Formula  Space group  Functional  Theoretical band gap [eV]
Ag2HgGeSe2S2  C2  GW (G0W0@r2SCAN)  1.07
Ba2Fe2AlF11  #145  hybrid DFT (HSE06)  4.00
MgW2O6  #31  hybrid DFT (HSE06)  0.42
K3NaFeCl6  #12  r2SCAN+U+rVV10  3.23